Computed values

crystal  case  method  remark  result
polar orthorhombic (Pca21) ZrO2 with Ca on 3.12% of the cation sites and compensating vacancies on 1.56% of the O sites  (111) film at +1% biaxial strain, one quasi-random Zr31CaO63 cell, uniform polarization reversal through the tetragonal structure  r2SCAN+rVV10  not checked against measurements  polarisation switching barrier 25.7 meV per formula unit; energy of the polarization-reversed state with respect to the starting state, for a fixed dopant arrangement 11.3 meV per formula unit; spontaneous polarisation along c, taken as half the switched charge 46.1 μC/cm²; spontaneous polarisation normal to the film surface, P_s,⊥ 26.5 μC/cm²
amorphous SiO2 with 4.1 OH per nm²  C atom (in a molecule with no bond to the surface; bonded to O and Ru; C-O 1.14 Å, C-Ru 1.93 Å; one of 2 alike) of intact adsorbed tricarbonyl(1,3-cyclohexadiene)ruthenium, coverage 0.69 per nm²  PBEsol ΔSCF on r2SCAN+rVV10 geometries  its lab check passed, but had no case like this; one small patch, and a learned potential made the glass; the surface is metastable, as it has a lower form  E_B(C 1s) (adsorbate-free surface E_vac = 0, calibrated to one experimental line) 292.70 eV